rev-vdW-DF2 run on HCHO adsorbed on Mo(110) with an Cl precoverage of 8.9 nm⁻², 1.12 nm² cell (remark: the layer rearranges into a higher form than its reference, and a lower one may exist) finished: shortest interfacial C–Mo bond, adsorbate C to surface Mo = 2.17 angstrom, shortest interfacial O–Mo bond, adsorbate O to surface Mo = 2.10 angstrom, C–H bond length in the adsorbate = 1.09 angstrom, C–O bond length in the adsorbate = 1.43 angstrom